Formula	Symmetry	Case	Method	Result
B16SbAs8P7	I-4, no. 82	-	r2SCANh	calculated band gap with spin-orbit coupling 1.63 eV; density 4.46 g/cm³; energy above competing phases 65 meV/atom
Sr11CaCo6Si12O42	P1, no. 1	-	r2SCAN+U	bulk modulus 96 GPa
Rb2Hg3Se4	Ibam, no. 72	(031) face	r2SCAN+rVV10	surface energy 0.3 J/m²
Zr10In3Sb3	P-62m	-	r2SCAN+rVV10	energy of formation -0.6 eV per atom